Compound  Symmetry  Case  Method  Remark  E_f [eV]
Sr2Zn5Sn3  P4mm  neutral Sn-on-Zn antisite (next to 2 Sn and 2 Zn), 30-atom cell, from the pure elements  DFT-LDA  doubtful: it includes the strain energy of another functional's geometry  -0.18
Y-Ti-Al compound YTi2Al4  I4/mmm  neutral Ti vacancy defect (VTi), 28-atom simulation cell, with respect to the elemental phases  HSE06 hybrid DFT  doubtful: it includes the strain energy of another functional's geometry  2.51
La6SiP2S3  C2/m  neutral P-on-S antisite (site 1 of 2), 36-atom cell, from the pure elements  r2SCAN meta-GGA  -  1.36
Hf-Ru-Rh-In compound HfRuRhIn  F-43m  neutral Hf vacancy defect (VHf), 32-atom simulation cell, with respect to the elemental phases  optB88-vdW  doubtful: it includes the strain energy of another functional's geometry  4.67
iridium copper oxide Ir4Cu3O12  Im-3  neutral Cu vacancy defect (VCu), 38-atom simulation cell, with respect to the elemental phases  HSE06 hybrid DFT  doubtful: it includes the strain energy of another functional's geometry  2.15
ErPd2In  Fm-3m  neutral In-on-Er antisite, 32-atom cell, from the pure elements  DFT (PBEsol)  doubtful  1.08
YFe2GeP  I4mm  neutral Fe on the P site (FeP), 25-atom simulation cell, with respect to the elemental phases  vdW-DF-cx  doubtful: it includes the strain energy of another functional's geometry  3.41
strontium gallium telluride SrGa2Te4  Cccm  neutral Te vacancy defect (VTe) (site 1 of 2), 28-atom simulation cell, with respect to the elemental phases  optB88-vdW  doubtful: it includes the strain energy of another functional's geometry  1.80
MgHgS2  R-3m  neutral Mg vacancy, 28-atom cell, from the pure elements  r2SCAN meta-GGA  -  6.27
lithium palladium antimonide Li2PdSb  F-43m  neutral Li vacancy defect (VLi) (next to 4 Li and 4 Sb), 32-atom simulation cell, with respect to the elemental phases  vdW-DF3-opt1  doubtful: it includes the strain energy of another functional's geometry  0.99
Hf3ZrS7Te  Pm  neutral Zr-on-Hf antisite (next to 4 S), 24-atom cell, from the pure elements  DFT-LDA  doubtful: it includes the strain energy of another functional's geometry  -0.10
Rh-Ni-Al compound Rh2Ni5Al7  P2/m  neutral Ni on the Al site (NiAl) (site 4 of 4), 28-atom simulation cell, with respect to the elemental phases  DFT (PBEsol)  -  1.57